Calculated properties

r²SCAN on r²SCAN+rVV10 geometries run on pristine Mo(110), surface Mo atom (bonded to 10 Mo, and to Ti and Br of the adsorbate; 0.1 Å below the adsorbate-free surface's top heavy atom; one of 2 alike) beside intact adsorbed TiBr4, surface coverage 0.89 nm⁻² (remark: partly dissociated, with a bond stretched by over 18%; at best metastable, as a reacted form is lower) finished: ground-state q_Bader(Mo) = -0.04 e, atoms-in-molecules (AIM) charge on Mo with the core vacancy present and its charge counted = -0.48 e
r²SCAN on HSE06 geometries run on β-Ga2O3 [C2/m], Al on Ga's site next to Li on Ga's site, charge -1, spin 1/2, on the Ga site with 4 O at a mean 1.84 Å and the Ga site with 6 O at a mean 2.00 Å, about C1 symmetry, nucleus: Al with 6 O at 1.78 to 2.05 Å, part of the defect, 4.31 Å from the atom with the most spin (remark: the isotropic part lacks core polarization) finished: a_iso(²⁷Al) = -1.81 MHz, ²⁷Al anisotropic hyperfine constant b (A∥ = a + 2b) = 0.27 MHz
HSE06 ΔSCF on r²SCAN+rVV10 geometries run on amorphous Al2O3 with 7.2 OH per nm², surface O atom (bonded to H and Al, and to Mo of the adsorbate; 0.6 Å below the adsorbate-free surface's top heavy atom) beside reacted Mo(NtBu)2(NMe2)2 (turned into C12H31MoN4 (with H from the slab, on O)), coverage 0.45 per nm² (remark: its lab check passed, but had no case like this; one small patch, and a learned potential made the glass; the surface is metastable, as it has a lower form; other products may be lower) finished: O 1s binding energy (referenced to the vacuum level of the adsorbate-free surface, calibrated to one measured line) = 536.96 eV, ΔBE(O 1s) vs. the substrate peak = 0.97 eV
HSE06 ΔSCF on r²SCAN+rVV10 geometries run on (001) facet of monoclinic-phase HfO2, fluorinated to 7.6 bridging F per nm², surface Hf atom (bonded to 4 O and 2 F, and to N of the adsorbate; 1.1 Å below the adsorbate-free surface's top heavy atom) beside intact adsorbed N2, surface coverage 0.95 nm⁻² (remark: its lab check passed, but had no case like this; one of several forms of this termination; the surface is metastable, as it has a lower form; its calibration, in a metal, may not carry over; less sure for a transition metal in a compound) finished: Hf 4f7/2 binding energy (referenced to the vacuum level of the adsorbate-free surface, calibrated to one measured line) = 22.81 eV
rev-vdW-DF2 run on 3-atom Sb nanocluster on a single-layer 1T-SnS2 nanosheet, lowest-lying isomer found, unreacted with the support (remark: the same calculation in r2SCAN+rVV10 missed its lab check) finished: E_b = [n E_adatom/slab − E_cluster/slab − (n − 1) E_slab]/n = 0.88 eV, ΔE for detaching one adatom to infinite separation on the surface = 1.74 eV, E_bind per atom, free-atom reference (positive = stable) = 2.39 eV
r²SCAN with semicore states run on In-Zn-O in the amorphous phase (In:Zn at. ratio 2:1), O atom (bonded to 3 In and 1 Zn at 2.13 to 2.23 Å), melt-quench model no. 8, without defects (remark: such values missed their lab check; a learned potential made the glass) finished: C_Q (e²qQ/h) of ¹⁷O = -1.68 MHz
r²SCAN+rVV10 run on F/ZrN(100) with 14.3 F atoms nm⁻² adsorbed on the originally clean surface, cell area 0.84 nm² (remark: a rebuilt layer, which a real surface needn't reach; the slab may be too thin) finished: total number of ruptured back bonds in the cell = 9
r2SCAN meta-GGA run on ZrSiO4 [I4_1/amd], Zn_i (remark: this charge state isn't settled) finished: shortest Zn–O separation, defect charge -1 = 2.03 Å, shortest Zn–O separation, defect charge -2 = 1.92 Å